| crystal | space group | system | method | remark | result |
|---|---|---|---|---|---|
| orthorhombic FeCu5Ga3Sn | Cmcm, orthorhombic | - | PBE | - | theoretical band gap on the k-point mesh, which may exceed the true gap (0 if below 0.1 eV) 0.00 eV |
| orthorhombic Ca3GeS | Pnma, orthorhombic | - | r2SCAN+SOC | doubtful: it includes the strain energy of another functional's geometry | formation energy -1.3 eV/atom |
| trigonal Ga2AsSb | P3m1, trigonal | - | PET-OMat-S+D3(BJ) (machine-learned potential) | - | average volume per atom 26 Å³/atom |
| NiBrI | - | sheet | HSE06 | - | highest spin magnetic moment among all atomic sites 1.510 Bohr magnetons |
| orthorhombic ZrCrFe | Amm2, orthorhombic | - | PBE | - | average volume per atom 15 Å³/atom |
| GeSi4C5 | Cm | at 4 GPa | PBE | - | hole effective mass (harmonic mean over directions) 0.473 m_0 |
| CuTi | Pm-3m | on the lattice of CuZr | PBE | - | mean magnitude of the group velocity on the Fermi surface 2.907 10⁵ m/s; highest spin magnetic moment among all atomic sites 0.700 Bohr magnetons |
| MoSeS | P-3m1 | -1% uniaxial strain along [11-20] | GFN1-xTB (tight binding) | doubtful: it relaxed to a cell whose proportions differ from the given one's by over 8% | energy difference ΔE with respect to the unstrained lattice 0.776 meV per atom; σ_uniaxial (tensile > 0) -1.315 GPa |
| trigonal Ge3S2Se | P-3m1, trigonal | - | PBEsol | - | incompressibility 70 GPa |
| cubic RuCoAl2 | Fm-3m, cubic | - | PBEsol | - | mean magnitude of the group velocity on the Fermi surface 4.496 10⁵ m/s |
| monoclinic CoPt2Ni | Cm, monoclinic | - | r2SCAN+rVV10 | - | net magnetization 0.9 Bohr magnetons per atom |
| ilmenite CdSnO3 | R-3 | +3% uniaxial strain along [0001], other dimensions held | LDA | doubtful | hole effective mass (harmonic mean over directions) 2.333 m_0 |
| Ag3Cu3Sn2 | Pm | -1.6% uniaxial strain along [001] | PBEsol | - | cell length a 7.622 Å; b-axis length 4.505 Å; cell length c 7.533 Å; density 9.708 g/cm3; mean nearest-neighbor separation 2.732 Å; shortest Sn nearest-neighbour distance 2.739 Å |
| monoclinic SnSiO4 | P2, monoclinic | uniaxial [010] strain of +1.5% | PBEsol | - | cell length a 5.745 Å; b-axis length 5.060 Å; cell length c 9.295 Å; density 3.889 g/cm3; mean nearest-neighbor separation 1.716 Å; shortest Sn nearest-neighbour distance 1.928 Å |
| orthorhombic HfTaSi | Pnma, orthorhombic | - | AM05 | - | density of states within about 0.4 eV of the Fermi energy 0.502 states/eV per atom |
| trigonal InAlN2 | P3m1, trigonal | uniaxial [0001] strain of +1.5% | PBE | - | energy difference ΔE with respect to the unstrained lattice 2.192 meV per atom; σ_uniaxial (tensile > 0) 3.813 GPa |
| rhombohedral In3GaN4 | R3m, rhombohedral | - | MACE-MPA-0 (machine-learned potential) | - | average volume per atom 15 Å³/atom |
| tetragonal BaSrHfZrO6 | P4/nmm, tetragonal | - | r2SCAN | doubtful: it includes the strain energy of another functional's geometry | formation energy -3.6 eV/atom |
| trigonal Ti2Si3C5 | P3m1, trigonal | uniaxial [0001] strain of +0.5% | HSE06 | doubtful: it includes the strain energy of another functional's geometry | energy difference ΔE with respect to the unstrained lattice 0.425 meV per atom |
| monoclinic Mg3Pb3Zn2S8 | C2/m, monoclinic | - | r2SCAN | - | average distance from the Pb site to its 6 nearest neighbors 2.941 Å |
| tetragonal MgVOs2C4 | P4mm, tetragonal | - | PET-OMAD-S (machine-learned potential) | - | lowest optical phonon frequency at Γ (imaginary shown as negative) -181.8 cm⁻¹ |
| orthorhombic BaPbZr2O6 | Pmm2, orthorhombic | uniaxial [001] strain of +1% | PBEsol | - | average electron effective mass 0.61 m_0 |
| monoclinic Si4C3Ge | Cm, monoclinic | - | PBE | - | formation energy 0.6 eV/atom |
| tetragonal InNaO | P4/mmm, tetragonal | biaxially strained by +1.2% in the (001) plane | PBEsol | - | average volume per atom 17 Å³/atom |